Calculated properties

| Formula | Case | Method | Remark | Total IR intensity of their stretching modes before the reaction step (electric field normal to the surface) [km/mol] |
|---|---|---|---|---|
| Si(110) with a full monolayer of H in on-top sites | cell's unreacted Si-H bonds (11, held in place) around the step Si-H* + HfCl4 → Si-HfCl3* + HCl, slab model with a cell area of 1.3 nm² | PBEsol Born charges | not checked against measurements; rough, from few k-points | 87 |